Simulation summary

We ran HSE06 on r2SCAN+rVV10 geometries on wurtzite AlN with Ca on 8.33% of the cation sites and Hf on 8.33% of the cation sites ((0001) film at +3% biaxial strain, one quasi-random Al40Ca4Hf4N48 cell, lowest unconstrained path found for polarization reversal in 48 formula units) and found that its computed E_gap (at the transition state) is 3.82 eV.